{"formula": "diffusion of the pair of substitutional S and a vacancy on Al sites along the Σ5 (310)[001] symmetric tilt grain boundary in θ-CuAl2", "xc": "RPBE", "remark": "not checked against measurements", "segregation energy from the same defect in bulk CuAl2 (negative if bound) [eV]": -1.41}